First-principles data

At the DD-RSH-CAM level, a substitutional Zn impurity at the Cd site ($\mathrm{Zn_{Cd}}$) in wurtzite CdS shows a minimum Zn–S interatomic distance in charge state +2 of 2.26 angstrom, a Zn off-site displacement, q = +2 of 0.48 angstrom, a minimum Zn–S interatomic distance in charge state 0 of 2.38 angstrom and a Zn off-site displacement, q = 0 of 0.01 angstrom.